{"compound": "tetragonal Ta1 Ti1 Zn2", "space_group": "#123", "method": "r²SCAN", "shear modulus μ [GPa]": 78.1, "elastic modulus [GPa]": 198, "Poisson ratio": 0.27, "D_calc [g/cm3]": 9.61, "bulk modulus [GPa]": 142, "elastic anisotropy index Aᵁ": 1.2}
{"compound": "monoclinic lithium pyrophosphate (Li₄P₂O₇)", "space_group": "#14", "method": "r²SCAN", "mean Bader atomic volume of lithium [Å³]": 3.1, "mean Bader atomic volume of phosphorus [Å³]": 2.8, "mean Bader atomic volume of oxygen [Å³]": 17.6}
{"compound": "tetragonal C2 Cs4 I13 Pr6", "space_group": "#141", "method": "r2SCAN+rVV10", "average net Bader charge per Cs atom [e]": 0.85, "average net Bader charge per Pr atom [e]": 1.57, "average net Bader charge per C atom [e]": -1.47, "average net Bader charge per I atom [e]": -0.76}
{"compound": "orthorhombic Ca2 In1 Pd2", "space_group": "#65", "method": "r²SCAN", "ε_2^inter(0.5 eV)": 39, "ε_2^inter(0.75 eV)": 16, "ε_2^inter(1 eV)": 15, "ε_2^inter(1.25 eV)": 12, "ε_2^inter(1.5 eV)": 11, "ε_2^inter(2 eV)": 12}